Computed values

Compound & Space group & Method & Remark & Result \\
\hline
Bi1 Br1 Mn1 S2 & C2/m & DFT-r2SCAN & - & vibrational free energy (50 K) 27 meV/atom; vibrational free energy (100 K) 21 meV/atom; vibrational free energy (200 K) -3 meV/atom; vibrational free energy (298 K) -37 meV/atom; vibrational free energy (600 K) -187 meV/atom; vibrational free energy (1000 K) -444 meV/atom \\
ordered Mg$_{0.5}$Cd$_{0.5}$Te$_{0.25}$Se$_{0.75}$ & C2 & DFT-r2SCAN & signs depend on the cell's orientation & second-harmonic coefficient (d23) -13.6 pm/V; second-harmonic coefficient (d16) 13.1 pm/V; second-harmonic coefficient (d14) -8.51 pm/V; second-harmonic coefficient (d22) 0.23 pm/V \\